DFT results

## SiO2 in Imma, +0.8% biaxial strain in the (100) plane
Tersoff (force field) results
lowest optical phonon frequency at Γ (imaginary shown as negative): -186.1 cm^-1

## MnNi3O4 in P2/m, +2% biaxial strain in the (001) plane
PBE results
net magnetization: 0.0 Bohr magnetons per atom

## cesium auride in Pm-3m, uniaxial [111] strain of -2.25%, laterally clamped
PBE results
calculated band gap: 1.0 eV
experiment: unstrained CsAu (CsCl type, Pm-3m): optical gap 2.6 eV (298 K)

## SnSi2Ge3 in Cm, Cm order
B3LYP results
remark: doubtful: it includes the strain energy of another functional's geometry
ΔE vs. Imm2 order: 13.81 meV atom⁻¹

## ordered Mg0.2Zn0.8O in P63mc
r2SCAN results
hole eff. mass (directional harmonic avg.): 0.992 m_0
E − E(P3m1 order, 20% unlike pairs): 0.263 meV atom⁻¹

## In2Tl in P6/mmm, same cell size and shape as TlBi2
r2SCAN results
remark: doubtful: differences from other cells or methods may come from unequal k-meshes, smearings or other settings
lowest optical phonon frequency at Γ (imaginary shown as negative): 27.81 cm^-1

## SnAuNi2 in Fm-3m
MACE-MPA-0 (machine-learned potential) results
mean atomic volume: 15 Å^3/atom

## Be2MgP2 in P-3m1
PBE results
remark: without LO-TO splitting
maximum zone-center phonon frequency (no LO-TO splitting): 516 cm^-1